Simulation summary

DFT (PBEsol) predicts that the (110) surface of Fe2Pd8Sb (iron palladium antimonide) (space group C2/m) (7.6 Å thick layer) has an E_vac − EF of 4.63 eV.